DFT results

crystal & case & functional & remark & result \\
\hline
cleavage of fluorine from surface-bound PF$_{3}$, with PF$_{2}$ and F both staying adsorbed, on NiAl(100) terminated by aluminum & - & harmonic transition-state theory on optB88-vdW//rev-vdW-DF2 & the same calculation in rev-vdW-DF2 missed its lab check on barriers; further bonds break past the saddle & log10 of the rate constant of the forward reaction in s⁻¹ at 200 °C 12.6; log10 of the rate constant of the forward reaction in s⁻¹ at 300 °C 12.7; log10 of the rate constant of the forward reaction in s⁻¹ at 400 °C 12.8; log10 of the probability of reaction per surface impingement from the gas at 300 °C 0.0 \\
reaction SiH* → H* + Si* on Si/Ti-terminated Ti5Si3(0001) & - & harmonic transition-state theory on optB88-vdW//rev-vdW-DF2 & the same calculation in rev-vdW-DF2 missed its lab check on barriers; the program warned about an electronic state; the barrier may be too low, as DFT didn't follow the whole path & log10 of the rate constant of the forward reaction in s⁻¹ at 200 °C 10.3; log10 of the rate constant of the forward reaction in s⁻¹ at 300 °C 10.7; log10 of the rate constant of the forward reaction in s⁻¹ at 400 °C 11.1; lg(k$_{rev}$/s⁻¹) at 300 °C, site-normalised, unit coverages 3.3 \\
dissociation of adsorbed MoCl$_{5}$ into adsorbed MoCl$_{4}$ and Cl on Mo/Si-terminated tetragonal MoSi$_{2}$(110) & - & harmonic transition-state theory on rev-vdW-DF2 & this method missed its lab check on barriers & log10 of the rate constant of the forward reaction in s⁻¹ at 200 °C 8.6; log10 of the rate constant of the forward reaction in s⁻¹ at 300 °C 9.3; log10 of the rate constant of the forward reaction in s⁻¹ at 400 °C 9.9; lg(k$_{rev}$/s⁻¹) at 300 °C, site-normalised, unit coverages 4.1; log10 of the probability of reaction per surface impingement from the gas at 300 °C 0.0 \\
reaction Cu(hfac)(cod)* → Cu(cod)* + hfac* on Al-terminated θ-CuAl2(001) precovered with 3.8 CH3 per nm² & 1.83 nm² cell, cod: 1,5-cyclooctadiene, hfac: hexafluoroacetylacetonate & harmonic transition-state theory on RPBE//rev-vdW-DF2 & the surface itself rearranges; a bond is so stretched that an adsorbate may be little more than its pieces; an adsorbed state may be short-lived; it may split as it lands; the search may have missed a lower arrangement of the layer; may be too fast, as any rise to the separated fragments isn't counted & log10 of the rate constant of the forward reaction in s⁻¹ at 200 °C 12.1; log10 of the rate constant of the forward reaction in s⁻¹ at 300 °C 12.2; log10 of the rate constant of the forward reaction in s⁻¹ at 400 °C 12.3 \\